Compound  Symmetry  Functional  Result  measured
Pb2Cm2O7  Fd-3m  hybrid DFT (HSE06)  calculated bandgap energy 1.61 eV  -
V14WFe  Cmmm  DFT (r2SCAN)  density of states at the Fermi energy including spin-orbit interaction 1.24 per eV per atom; cohesive energy including spin-orbit coupling 4.84 eV/atom  -
Ni5GeTe2  I4/mmm  r2SCAN+rVV10  calculated bandgap energy 0.00 eV  -
C10H15N3O5  P21  r2SCAN+rVV10 shifted to the HSE06 gap  direct absorption edge (α = 1 μm⁻¹) 4.89 eV; calculated absorption onset energy minus bandgap 0.16 eV; direct absorption edge (α = 10 μm⁻¹) 4.89 eV; optical absorption coefficient for vertical transitions at a wavelength of 589 nm 0.00 per μm; maximum theoretical PV efficiency for a 0.5-micrometer-thick absorber (direct absorption only) 0.0 %  -
Sr2Au4Ga3Ge  P-4m2  DFT (r2SCAN)  ε′(633 nm) -12; imaginary part of the relative permittivity at 633 nm 17  -
SmTbO2Se  P3m1  DFT (r2SCAN)  mean atomic volume 18.1 Å³ per atom  -
Gd2IrO6  P212121  DFT (r2SCAN)  O 2p electron count per atom (filled states) 4.8; occupied O 2p band center relative to the valence band maximum -2.78 eV  -
Ba2SrPuO6  P21/c  DFT (r2SCAN)  formation energy per atom -3.07 eV/atom  Ba2SrPuO6 (phase not stated): formation enthalpy -3023.3 kJ/mol (single crystal, 298.15 K)